Compound & Symmetry & System & Theory & Remark & Result \\
\hline
Ti$_2$VAu & P4$_2$/mmc, No. 131 & Zr at the Ti position, 1 in 16 & r2SCAN+rVV10 & - & density of states within about 0.4 eV of the Fermi energy 0.961 states/eV per atom \\
KLiMgO2 & C2/m & (100) surface, 9.3 Å film & PBEsol & - & ionisation energy 4.4 eV \\
ordered VW$_{2.5}$Mo$_{2.5}$ & C2/m, No. 12 & neutral Mo vacancy defect (site 3 of 3), 36-atom cell & r2SCAN+SOC & - & density of states within about 0.4 eV of the Fermi energy 0.539 states/eV per atom \\
Ti$_5$Co & P6$_3$/mmc, No. 194 & - & PBEsol & without LO-TO splitting & highest Γ-point phonon frequency 351 cm-1 \\